Calculated properties

At the rev-vdW-DF2//r2SCAN+rVV10 level, the etch step (*O)2SiF(OH) + HF(g) + NH3(g) → (*O)SiF2(OH) + *OH + NH3(g) (HF breaking the Si-O back bond, with NH3 as the proton's relay) on amorphous SiO2 with 4.1 OH per nm² (at a site where one Si atom starts bonded to F at 1.59, O at 1.59, O at 1.61, O at 1.63 Å, 1.45 nm² cell) (remark: not checked against measurements; a better way to the gas may need less; one patch of a glass that a learned potential made; one site of one small amorphous model; the reference surface relaxed to a lower form; the surface is metastable, as it has a lower form) shows a product desorption energy of 0.76 eV.
According to RPBE//r2SCAN+rVV10, the etch step (*Si)SiF3 + HCl(g) → *SiH + SiClF3(g) (HCl breaking the last Si-Si back bond; once the site has reacted with 2 F2) on F-covered Si(111) with one adatom bound to each topmost Si (1.15 nm² surface cell) (remark: not checked against measurements; a better way to the gas may need less; an adsorbed atom starts beneath the surface; may include the relief of strain in an etched pit; other bonds change too; the product probably lies well above its usual form) has a desorption energy of the gas-phase product of -0.37 eV.
According to RPBE//r2SCAN+rVV10, the reaction O-H* + HfCp(NMe2)3 → O-Hf(C5H5)(NMe2)2* + HNMe2 (first ligand exchange) on hydroxylated m-HfO<sub>2</sub>(-111) (2.3 terminal OH nm⁻², 2.3 bridging OH nm⁻²) (1.31 nm² surface cell) (remark: not checked against measurements; includes a rearrangement after desorption; other bonds change too) has a desorption energy of the gaseous product of -1.07 eV.